First-principles data

TaIrZn (Imm2, #44)
functional: DFT-PBEsol
density of states within about 0.2 eV of the Fermi level: 0.564 states/eV per atom
mean Fermi velocity: 4.754 10⁵ m/s
shear modulus (Hill average): 80.39 GPa
Young's modulus (Hill average): 216.7 GPa
Drude plasma energy (mean over directions): 4.979 eV
resistivity times mean free path, ρλ (mean over directions): 10.59 10⁻¹⁶ Ω m²

Hg$_2$SnSiAs$_4$ (I$\bar{4}$, #82), (001) in-plane biaxial strain of +1%
functional: SG4
remark: without LO-TO splitting
highest zone-center phonon frequency: 360 cm⁻¹

In$_2$Ga$_2$PAs$_3$ (R3m, #160)
functional: DFT-PBEsol
lowest optical phonon at the zone centre (negative if imaginary): 37.37 cm⁻¹

Cu4MnSe4 (I-42m), at 8 GPa
functional: PET-OMat-S (machine-learned potential)
volume: 17.8 Å³ per atom

NiPd$_2$Zn (Fm$\bar{3}$m, #225)
functional: r2SCAN+SOC
net magnetic moment: 0.21 μB per atom

CsBeP (P$\bar{6}$m2, #187)
functional: HLE17
remark: doubtful
mean electron effective mass: 0.55 electron masses

LiCu$_2$BiS$_4$ (I$\bar{4}$2m, #121), +1.5% biaxial strain parallel to (001), zero out-of-plane strain
functional: DFT-HSE06
remark: doubtful
calculated band gap: 0.26 eV

Na$_2$CuAs (Cmcm, #63), uniaxial strain ε = +1% along [001]
functional: DFT-HSE06
longest distance from As to its first shell of neighbours: 2.338 Å
mean transverse strain: -0.258 %

Ga$_2$Al$_5$As$_5$Sb$_2$ (R3m, #160)
functional: DFT-PBEsol
calculated band gap: 0.27 eV

KGe2H3O5 (P1)
functional: DFT-r2SCAN
remark: without LO-TO splitting
highest zone-center phonon frequency: 3712 cm⁻¹

Cs6Au2IBr3 (C2)
functional: DFT-HSE06
calculated smallest direct gap: 3.888 eV

Cs3CuF6 (P-1)
functional: DFT-r2SCAN
remark: doubtful
mean electron effective mass: 2.33 electron masses

ZrV$_3$C$_4$ (Pmmm, #47)
functional: DFT-r2SCAN
density of states within about 0.2 eV of the Fermi level: 0.491 states/eV per atom

KSnH (Ama2, #40), (001) in-plane biaxial strain of -1%
functional: DFT-HSE06
volume: 27.9 Å³ per atom

NaBaSb (F$\bar{4}$3m, #216)
functional: DFT-r2SCAN
formation energy: -0.99 eV per atom

BaCa$_2$P$_2$ (P$\bar{3}$m1, #164)
functional: DFT-PBEsol
remark: without LO-TO splitting
highest zone-center phonon frequency: 247 cm⁻¹